First-principles data

According to HISS, a near-interface interstitial O atom in the Al2O3-on-Al0.25Ga0.75N(0001) stack (5.9 Å into the Al0.25Ga0.75N from interface 1, the Ga face, (0001), of Al0.25Ga0.75N against Al2O3, bonded to 1 Al + 3 Ga at charge +2, bonded to 1 Al + 2 Ga at charge -2) (remark: one site in one model; a metastable level in HSE06; includes a wider rearrangement of the stack; the defect moves or rebonds away from this site; the same calculation in HSE06 missed its lab check) has a transition level above valence band of Al0.25Ga0.75N (+2/+1) of 1.97 eV and a transition level above valence band of Al0.25Ga0.75N (+1/0) of 2.01 eV.
At the PBEsol on rescaled r2SCAN geometries level, interstitial S in Ta in Im-3m (under 1 bar of S2, if no compound forms) (remark: not checked against measurements; beyond the dilute limit, so only a formal value) shows a log10 of the solubility in S atoms per host atom (100 °C) of 7.7, a log10 of the solubility in S atoms per host atom (400 °C) of 2.1 and a log10 of the solubility in S atoms per host atom (800 °C) of -0.4.
According to LDA, perovskite CaTiO3:K,Ta with 1 K_Ca and 1 Ta_Ti per 8 formula units (single quasirandom supercell with P1 symmetry at zero stress, pseudocubic axes a, b, c from shortest to longest) (remark: not checked against measurements; the perovskite cell's tilts and polarity may come from its cation order; the cell is polar, so this may be a frozen ferroelectric's response; includes local shifts around the defects) has an ionic polarization from formal charges of 8.3 μC/cm².
According to PBEsol on rescaled r2SCAN geometries, a free-standing [010] nanowire (d = 0.99 nm) of PdSi in Pnma (modeled as a periodic Pd9Si9 cell of 18 atoms) has a density of states at the Fermi level of 0.333 states/(eV atom).
According to LAK on r2SCAN geometries, a Zn atom (bonded to 4 O; 3.43 Å from the defect) at interstitial H (charge -1; as a hydroxyl; nearest metals Zn at 2.3 Å, In at 2.4 Å, Zn at 2.5 Å, Zn at 2.6 Å and In at 3.1 Å) in a-InZnO (In:Zn = 1:2) (remark: such values missed their lab check; a learned potential made the glass; it may ionize in a larger cell; metals trap two of the electrons, and in HSE06 such forms are almost never as stable as charge +1; includes a lasting rearrangement of the glass; the sign means little, as η is near 1) has a quadrupole coupling C_Q of ⁶⁷Zn of -8.0 MHz.
According to PBE0-D3(BJ)/SMD//B3LYP-D4 with no outer waters, the aqueous conversion of [Ce(C2H6O7P2)(H2O)7]²⁺ (tricapped trigonal prismatic, singlet, ligand bound by 2 phosphoryl O, protonated at alcohol O and phosphoryl O ×2) to [Ce(C2H6O7P2)(H2O)6]²⁺ (square antiprismatic, singlet, ligand bound by 2 phosphoryl O, protonated at alcohol O and phosphoryl O ×2) (balanced by liquid water; ligand, in any protonation state: 1-hydroxyethane-1,1-diphosphonate) (remark: not checked against measurements) has a standard Gibbs energy change at 25 °C of -18.6 kJ/mol.
According to HSE06 on r2SCAN+rVV10 geometries, an M-phase (P21/c) Hf0.5Zr0.5O2 (010) film with 6 layers of metal ions and vacuum on both sides (alternate-plane Hf/Zr ordering, ε_biaxial = +3%, bare surfaces) (remark: not checked against measurements; the k-mesh can miss a band edge) has an electron affinity (from the bulk band edge, mean of both faces) of 3.45 eV.
According to harmonic transition-state theory on r2SCAN+rVV10//rev-vdW-DF2, the Mo((CH3)3CN)2(N(CH3)2)2* → Mo((CH3)3CN)(N(CH3)2)2* + (CH3)3CN* step on Mo(321) with a preadsorbed NH layer of 9.0 nm⁻² (lateral cell area: 1.67 nm²) (remark: the same calculation in rev-vdW-DF2 missed its lab check on clean surfaces' barriers; the barrier may be far too high, as the path may not begin at the reactant's lowest pose; the layer rearranges into a higher form than its reference, and a lower one may exist; the search may have missed a lower arrangement of the layer; DFT didn't follow the whole path; may be too fast, as any rise to the separated fragments isn't counted) has a log10 of the reaction probability per collision from the gas (300 °C, if the layer doesn't block it) of -10.7.
At the r²SCAN level, a La-on-Hf substitution neighboring an O monovacancy in HfO2 in Pca21 (lowest-energy configuration for each charge state) (remark: not checked against measurements) shows a relaxation volume (charge 0) of 8.8 Å³.
According to r²SCAN, an In atom (bonded to 5 O and 1 H; to 5 O without the defect; 2.31 Å from the defect) at an O vacancy with one H 3.7 Å away (charge +1; as H on metal; the missing O was bonded to 3 In and 1 Zn; the metals nearest to the vacant site are Zn at 1.6 Å, In at 2.1 Å, In at 2.6 Å, Zn at 3.0 Å and In at 3.0 Å) in amorphous mixed oxide of indium, gallium and zinc in the atomic proportions 5:1:3 (remark: such values missed their lab check, which had only other elements; a learned potential made the glass) has a quadrupole coupling C_Q of ¹¹⁵In of 309 MHz and a field-gradient asymmetry η of 0.34.
According to LAK with a full core hole on r2SCAN geometries, an O atom (neighbours Zn at 1.89 Å (which has 4 O), In at 2.12 Å (6 O), In at 2.13 Å (6 O)) in amorphous In-Ga-Zn oxide (In:Ga:Zn = 1:1:2) (defect-free, quenched sample 8, 1 eV broadening, energy scale calibrated to ZnO's measured peak) (remark: not checked against measurements; a learned potential made the glass) has a peak cross-section of the O K-edge absorption (1st of 4 peaks) of 0.72 Mb, a peak cross-section of the O K-edge absorption (2nd of 4 peaks) of 0.63 Mb, a peak cross-section of the O K-edge absorption (3rd of 4 peaks) of 0.77 Mb and a peak cross-section of the O K-edge absorption (4th of 4 peaks) of 0.48 Mb.
At the PBE0-D4//rev-vdW-DF2 level, solid Ca(C9H10BN6)2 (C9H10BN6 has SMILES c1cnn([BH-](n2cccn2)n2cccn2)c1) (molecular crystal, SG P21/c, 4 f.u./primitive cell, hypothetical packing modeled on the Sr analog) (remark: the same calculation in rev-vdW-DF2 missed its lab check on differences between like compounds) shows a sublimation enthalpy at 298 K of 149.7 kJ/mol.
According to rev-vdW-DF2//r2SCAN+rVV10, the etch step (*Si)3SiBr + Cl(g) → Si-Cl-Si, with the radical bridging the two atoms whose bond has parted (Cl• breaking the Si-Si back bond) on Si(111) covered by 1 ML Br (one per top Si atom) (A = 1.15 nm² per surface cell) (remark: not checked against measurements; its electronic state is in doubt; without the halogen atom's spin-orbit coupling) has a reaction energy (from the separated reactants to the product) of 0.38 eV.
According to optB88-vdW//rev-vdW-DF2, the reaction Ru(chd)(CO)3* → Ru(CO)3* + chd* on Al/Ru-terminated RuAl(110) (chd: 1,3-cyclohexadiene) (remark: the same calculation in rev-vdW-DF2 missed its lab check; a lower path, on which other bonds change too, may exist; the barrier may be far too high, as the path may not begin at the reactant's lowest pose; DFT didn't follow the whole path) has an activation barrier from the adsorbed reactant of 1.78 eV and an energy of the transition state relative to the gas-phase reactant of -1.76 eV.
At the LDA level, an antiparallel bilayer of CdI2-type PbBr2 in AbC CbA stacking (sites lettered from the bottom, anions in capitals) (remark: not checked against measurements) shows an energy relative to AbC AcB stacking of 70.40 meV per unit cell and an interlayer spacing between the facing atomic planes of 3.651 Å.
According to binary-encounter-Bethe (BEB) theory on G0W0 levels//ωB97X-D3(BJ), gaseous ZrCpH (name: (cyclopentadienyl)hydridozirconium) (remark: not checked against measurements) has a total electron-impact ionization cross section at 8 eV of 0.676 Å², a total electron-impact ionization cross section at 10 eV of 1.80 Å², a total electron-impact ionization cross section at 12 eV of 3.50 Å², a total electron-impact ionization cross section at 15 eV of 5.94 Å², a total electron-impact ionization cross section at 20 eV of 9.81 Å² and a total electron-impact ionization cross section at 30 eV of 14.8 Å².
According to r2SCAN on r2SCAN+rVV10 geometries, the reaction Al-N + H2S → Al-SH + H-N of one molecule with one Al-N bond in non-crystalline AlN (on average for 3 bonds taken as representative) (remark: the same calculation in r2SCAN+rVV10 missed its lab check on reaction energies; a learned potential made the glass; the search is unsure in glasses with a metal; many such bonds gave no path; at some sites the attacked bond doesn't fully break) has a reaction energy (from the free gas and the empty glass, negative if favourable) of 4.26 eV.
According to RPBE on rescaled r2SCAN geometries, a free-standing [100] nanowire (d = 1.69 nm) of RhSi in P213 (longitudinal transport at 300 K, one 82-atom Rh41Si41 unit per period) (remark: not checked against measurements; partly reconstructed from the ideal cut) has a ballistic conductance (Fermi level shifted by -0.2 eV) of 4.01 G₀, a ballistic conductance (Fermi level shifted by -0.1 eV) of 3.11 G₀, a ballistic conductance (Fermi level shifted by +0.1 eV) of 2.90 G₀ and a ballistic conductance (Fermi level shifted by +0.2 eV) of 3.25 G₀.
According to rev-vdW-DF2, the band of the Si-Cl stretch of Cl bonded to Ir and Si (mixed with the bend of IrH bonded to 9 Ir and Si; symmetric Ir-Si stretch of SiH bonded to Cl and two Ir; the lower in wavenumber of 2 such; one mode per cell) at the reacting site before the step SiH2Cl* → SiH2* + Cl* (earlier: SiH2Cl2 dissociates at its bond to Cl) on bare Ir(111) (1.0 nm² cell) (remark: not checked against measurements; one H had left the Si atom beforehand, which the equation doesn't show) has an infrared intensity (per cell, field normal to the surface) of 0.0 km/mol.
According to r²SCAN, dissolved Sn in NbN in P-6m2 (rich limits set by the pure elements or spontaneous vacancies, ignoring other compounds) (remark: not checked against measurements) has an equilibrium activation energy of diffusion as an interstitial, from its most stable site (Nb-rich) of 12.07 eV and an equilibrium activation energy of diffusion as an interstitial, from its most stable site (N-rich) of 14.72 eV.
At the PBEsol on HSE06 geometries level, a N-on-O substitution neighboring an Y monovacancy in C-type Y2O3 (S = 1/2 center of charge -1 and roughly C1 symmetry, on the Y site coordinated by 6 O at 2.28 Å on average) (remark: this charge is never the stable one) shows a net spin on all the N atoms of 0.67 electrons, a net spin on all the O atoms of 0.30 electrons and a net spin on all the Y atoms of 0.03 electrons.
According to PBEsol on HSE06 geometries, a vanadium-on-Si substitution in zinc-blende SiC (3C polytype, charge 0, spin 1/2, about D2d symmetry, nucleus: C with 4 Si at 1.89 Å, 3.61 Å from the atom with the most spin, mean of 8 alike) (remark: not a gapped ground state in this method) has an isotropic ¹³C hyperfine coupling a of 1.93 MHz, an axial ¹³C hyperfine coupling b (A∥ = a + 2b) of 0.31 MHz and a net spin on the atom (in its Voronoi cell) of 0.001 electrons.
According to rev-vdW-DF2, a cluster of 3 Ni atoms on adsorbate-free Ge(100) in the p(2×2) buckled-dimer reconstruction (lowest-energy isomer located, incl. any surface reaction) (remark: the same calculation in r2SCAN+rVV10 missed its lab check; an atom lies within the surface; it reacts with the surface, and a lower structure may well be missing) has a binding energy per atom against isolated adatoms (positive if bound) of -0.21 eV and an energy per atom relative to the bulk metal of 0.22 eV.
According to RPA@PBEsol//r2SCAN+rVV10, the reaction O(surface) + H2S(g) → S(surface) + H2O(g) on initially bare rutile SnO2(110), after replacing 7.0 O per nm² by S (1.29 nm² cell) (remark: not checked against measurements; sensitive to the slab's thickness) has a mean reaction energy (from zero up to this coverage) of -0.42 eV.